DFT results

With OFR2, we obtain for Ta2TiN3 [Amm2] a density of states within about 0.2 eV of the Fermi level of 0.509 states/eV per atom.
Calculations on MoP [P-6m2] with r2SCAN meta-GGA yield a density of states within about 0.2 eV of the Fermi level of 0.376 states/eV per atom, a mean Fermi velocity of 6.367 10⁵ m/s, a shear modulus (Hill average) of 146.4 GPa, a Young's modulus (Hill average) of 362.3 GPa, an elastic constant C11 of 366.5 GPa and an elastic constant C12 of 122.1 GPa.
Calculations on C15 Co<sub>2</sub>Zr [Fd-3m] (+1.6% strain along the [001] axis, no transverse cell relaxation) with TM yield a density of states within about 0.2 eV of the Fermi level of 1.290 states/eV per atom, an energy relative to the unstrained cell of 3.282 meV/atom and a uniaxial stress, positive in tension of 4.847 GPa.
With BLYP, we obtain for Pt3Au2 [R-3m] a density of states within about 0.2 eV of the Fermi level of 0.985 states/eV per atom.
Calculations on YAlGe [P-6m2] with HISS yield a density of states within about 0.2 eV of the Fermi level of 0.160 states/eV per atom and a mean Fermi velocity of 5.588 10⁵ m/s.
Calculations on Sc3MoSn2N2 [P3m1] with WC yield a density of states within about 0.2 eV of the Fermi level of 0.351 states/eV per atom.
With DFT (PBEsol), we obtain for Mo4ZnC2P [P-6m2] (on the lattice of Nb4ZnC2P) a density of states within about 0.2 eV of the Fermi level of 0.516 states/eV per atom.
Calculations on GaCuRhTi [F-43m] with DFT-LDA yield a density of states within about 0.2 eV of the Fermi level of 0.804 states/eV per atom and a mean Fermi velocity of 2.797 10⁵ m/s.
Calculations on trisilver arsenide [Pmmn] with HSE06 hybrid DFT yield a density of states within about 0.2 eV of the Fermi level of 0.147 states/eV per atom.
Calculations on Pt<sub>3</sub>Ge<sub>2</sub> [P-3m1] with WC (remark: doubtful: the cells may differ in a second way, such as a distortion that only some of them made, so their differences needn't come from the stated change) yield a density of states within about 0.2 eV of the Fermi level of 0.404 states/eV per atom.
As measured, unstrained SnCo2Mn (L2_1, Fm-3m) has an ordered moment of 3.6 μB (for Mn). With PBEsol+SOC, we obtain for SnCo<sub>2</sub>Mn [Fm-3m] (shear strain of +2.25% between the [110] and [001] directions) a density of states within about 0.2 eV of the Fermi level of 0.334 states/eV per atom, a largest spin moment on one atom of 3.165 μB and a largest orbital moment on one atom, in size of 0.034 μB.
Calculations on Al<sub>4</sub>CuTi [Cmmm] with HISS+SOC yield a density of states within about 0.2 eV of the Fermi level of 0.286 states/eV per atom.
Calculations on NiCoZrSi<sub>2</sub> [I-4m2] (-2% [001] uniaxial strain) with LAK yield a density of states within about 0.2 eV of the Fermi level of 0.335 states/eV per atom, a spin polarisation near the Fermi level of 10.29 % and a largest spin moment on one atom of 1.191 μB.
With DFT-LDA, we obtain for TiHf<sub>2</sub>CN<sub>2</sub> [I4/mmm] (at the lattice parameters of Hf<sub>2</sub>ZrCN<sub>2</sub>) a density of states within about 0.2 eV of the Fermi level of 0.304 states/eV per atom.
Calculations on MoGeO<sub>2</sub> [C2/m] (-3% (010) biaxial strain) with TPSS yield a density of states within about 0.2 eV of the Fermi level of 0.341 states/eV per atom and a mean Fermi velocity of 6.153 10⁵ m/s.
Calculations on Hf2CuAs4 [P-4m2] with DFT-LDA yield a density of states within about 0.2 eV of the Fermi level of 0.216 states/eV per atom.
Calculations on PbSnGe<sub>4</sub> [Imm2] with MGGAC yield a density of states within about 0.2 eV of the Fermi level of 0.074 states/eV per atom.
With DFT (PBEsol), we obtain for SnGaZn<sub>2</sub>Cd<sub>4</sub>La<sub>2</sub> [C222] (at the lattice parameters of La<sub>2</sub>Au<sub>4</sub>Zn<sub>2</sub>GaSn) a density of states within about 0.2 eV of the Fermi level of 0.370 states/eV per atom.
Calculations on Ag<sub>2</sub>CuSr<sub>3</sub>As<sub>3</sub> [R32] with v2-sregTM yield a density of states within about 0.2 eV of the Fermi level of 0.191 states/eV per atom.
With HSE06 hybrid DFT, we obtain for GaRuTi [P-62m] a density of states within about 0.2 eV of the Fermi level of 0.190 states/eV per atom.
With r2SCAN+SOC, we obtain for Au2AgZn [P4/mmm] (at 12 GPa) a density of states within about 0.2 eV of the Fermi level of 0.252 states/eV per atom and a mean Fermi velocity of 11.91 10⁵ m/s.
With WC, we obtain for Ga<sub>2</sub>Ni<sub>2</sub>ScLa [P-3m1] (at the lattice parameters of LaScNi<sub>2</sub>Sn<sub>2</sub>) (remark: doubtful: a control may not isolate what it is meant to, or may not be quite as described) a density of states within about 0.2 eV of the Fermi level of 0.790 states/eV per atom.
With SG4, we obtain for CuPt<sub>6</sub>Sb [Fm-3m] (remark: doubtful: the average over energy may be far from the value at the Fermi level itself, and can even change the other way) a density of states within about 0.2 eV of the Fermi level of 0.725 states/eV per atom.
Calculations on CoBiSe [Pmn21] with HSEsol yield a density of states within about 0.2 eV of the Fermi level of 0.106 states/eV per atom, a shear modulus (Hill average) of 74.01 GPa, a Young's modulus (Hill average) of 181.3 GPa, a Poisson's ratio (Hill average) of 0.225, a longitudinal speed of sound in a polycrystal of 4.537 km/s and a transverse speed of sound in a polycrystal of 2.703 km/s.